Crystal, Space group, measured, Functional, Result
Ba2MnO4, #62, -, r²SCAN+U shifted to the HSE06 gap, long-wavelength limit of the optical refractive index n∞ 2.00; ion-clamped dielectric constant 3.99; refractive index n (λ = 589 nm) 2.07; zero-frequency electronic birefringence Δn(0) 0.098; optical birefringence at 589 nm 0.118; direct absorption onset at α = 1 μm⁻¹ 2.41 eV
I4SnV, #12, -, r²SCAN+U+rVV10 shifted to the HSE06 gap, long-wavelength limit of the optical refractive index n∞ 2.42; ion-clamped dielectric constant 5.86; refractive index n (λ = 589 nm) 2.62; zero-frequency electronic birefringence Δn(0) 0.164; optical birefringence at 589 nm 0.215; direct absorption onset at α = 1 μm⁻¹ 2.70 eV
CaCdCl6Pb, #163, -, r²SCAN shifted to the HSE06 gap with spin–orbit coupling, long-wavelength limit of the optical refractive index n∞ 1.88; ion-clamped dielectric constant 3.54; refractive index n (λ = 589 nm) 1.94; zero-frequency electronic birefringence Δn(0) 0.019; optical birefringence at 589 nm 0.020; V-number 22
K2SiO3, P21/c, "K2SiO3 (phase not stated): refractive index = 1.521 (at 589 nm, middle principal value, 298 K)", r²SCAN shifted to the HSE06 gap, long-wavelength limit of the optical refractive index n∞ 1.54; ion-clamped dielectric constant 2.37; refractive index n (λ = 589 nm) 1.55; zero-frequency electronic birefringence Δn(0) 0.012; optical birefringence at 589 nm 0.012; V-number 64
Zn3CoFe8O16, P-4m2, -, r²SCAN+U shifted to the HSE06 gap, long-wavelength limit of the optical refractive index n∞ 2.18; ion-clamped dielectric constant 4.73; refractive index n (λ = 589 nm) 2.29; zero-frequency electronic birefringence Δn(0) 0.014; optical birefringence at 589 nm 0.025; direct absorption onset at α = 1 μm⁻¹ 2.97 eV
LuO24Y15, #5, -, r²SCAN shifted to the HSE06 gap, long-wavelength limit of the optical refractive index n∞ 1.89; ion-clamped dielectric constant 3.56; refractive index n (λ = 589 nm) 1.92; zero-frequency electronic birefringence Δn(0) 0.001; optical birefringence at 589 nm 0.001; V-number 45
KNaO5Si2, #14, -, r²SCAN shifted to the HSE06 gap, long-wavelength limit of the optical refractive index n∞ 1.54; ion-clamped dielectric constant 2.37; refractive index n (λ = 589 nm) 1.55; zero-frequency electronic birefringence Δn(0) 0.011; optical birefringence at 589 nm 0.011; V-number 74
LiAuF2, R-3m, -, r²SCAN shifted to the HSE06 gap, long-wavelength limit of the optical refractive index n∞ 2.27; ion-clamped dielectric constant 5.13; refractive index n (λ = 589 nm) 2.46; zero-frequency electronic birefringence Δn(0) 0.524; optical birefringence at 589 nm 0.728; direct absorption onset at α = 1 μm⁻¹ 3.54 eV
CN2Pm2S2, #12, -, r²SCAN shifted to the HSE06 gap, long-wavelength limit of the optical refractive index n∞ 2.29; ion-clamped dielectric constant 5.25; refractive index n (λ = 589 nm) 2.39; zero-frequency electronic birefringence Δn(0) 0.354; optical birefringence at 589 nm 0.398; V-number 19
CsF5NiPd, #74, -, r²SCAN+U shifted to the HSE06 gap, long-wavelength limit of the optical refractive index n∞ 1.64; ion-clamped dielectric constant 2.69; refractive index n (λ = 589 nm) 1.66; zero-frequency electronic birefringence Δn(0) 0.048; optical birefringence at 589 nm 0.056; V-number 34
La2SrTe4, #122, -, r²SCAN shifted to the HSE06 gap with spin–orbit coupling, long-wavelength limit of the optical refractive index n∞ 3.02; ion-clamped dielectric constant 9.10; refractive index n (λ = 589 nm) 3.70; zero-frequency electronic birefringence Δn(0) 0.002; optical birefringence at 589 nm 0.020; direct absorption onset at α = 1 μm⁻¹ 1.91 eV
InLa2O6Tm, #14, -, r²SCAN shifted to the HSE06 gap, long-wavelength limit of the optical refractive index n∞ 2.01; ion-clamped dielectric constant 4.03; refractive index n (λ = 589 nm) 2.04; zero-frequency electronic birefringence Δn(0) 0.040; optical birefringence at 589 nm 0.043; V-number 40
CdCl6Na2Sn, #146, -, r²SCAN+rVV10 shifted to the HSE06 gap, long-wavelength limit of the optical refractive index n∞ 1.88; ion-clamped dielectric constant 3.53; refractive index n (λ = 589 nm) 1.94; zero-frequency electronic birefringence Δn(0) 0.006; optical birefringence at 589 nm 0.004; V-number 19
C7H2BrCl2N, P21/c, -, r²SCAN+rVV10 shifted to the HSE06 gap, long-wavelength limit of the optical refractive index n∞ 1.88; ion-clamped dielectric constant 3.54; refractive index n (λ = 589 nm) 1.95; zero-frequency electronic birefringence Δn(0) 0.448; optical birefringence at 589 nm 0.518; V-number 17
Ba7N6Ti, #60, -, r²SCAN shifted to the HSE06 gap, long-wavelength limit of the optical refractive index n∞ 2.62; ion-clamped dielectric constant 6.88; refractive index n (λ = 589 nm) 2.99; zero-frequency electronic birefringence Δn(0) 0.040; optical birefringence at 589 nm 0.117; direct absorption onset at α = 1 μm⁻¹ 2.28 eV
CaH8Mg2Ru, #164, -, r²SCAN shifted to the HSE06 gap, long-wavelength limit of the optical refractive index n∞ 2.07; ion-clamped dielectric constant 4.27; refractive index n (λ = 589 nm) 2.12; zero-frequency electronic birefringence Δn(0) 0.025; optical birefringence at 589 nm 0.027; V-number 26